With DFT (PBEsol), we obtain for Ti2C (Fd-3m) a magnetization M of 0.00 Bohr magnetons per atom. Calculations on SrRhP (P21/c) with r2SCAN+rVV10 yield a magnetization M of 0.00 Bohr magnetons per atom. Calculations on yavapaiite-type BaGeO8P2 with r2SCAN+U yield a magnetization M of 0.00 Bohr magnetons per atom. With r2SCAN meta-GGA, we obtain for orthorhombic S3ScY (#62) a magnetization M of 0.00 Bohr magnetons per atom.